Simulation summary

Q: What does DD-PBE0 on HSE06 geometries give for O_N-S_N in w-AlN (charge +1, spin 1/2, about C1 symmetry, nucleus: Al with 4 N at 1.87 to 1.89 Å, 5.01 Å from the atom with the most spin) (remark: this charge is never the stable one; the isotropic part lacks core polarization)?
A: The a_iso(²⁷Al) is 32.2 MHz and the axial part b of the aluminum-27 hyperfine interaction (A∥ = A_iso + 2b) is 1.81 MHz.

Q: What does hybrid DFT (HSE06) give for Hf on Al's site next to N on O's site in θ-Al2O3 in C2/m (charge -1, spin 1/2, on the Al site with 6 O at a mean 1.93 Å and the O site with 4 Al at a mean 1.93 Å, about Cs symmetry, nucleus: Al with 6 O at 1.83 to 2.02 Å, 4.44 Å from the atom with the most spin) (remark: the isotropic part lacks core polarization)?
A: The a_iso(²⁷Al) is 39.0 MHz and the axial part b of the aluminum-27 hyperfine interaction (A∥ = A_iso + 2b) is 1.68 MHz.